[LDA] orthorhombic PdCo2Mn in Pmm2, No. 25, on the lattice of MnCo2Ni: calculated VBM–CBM gap = 0.00 eV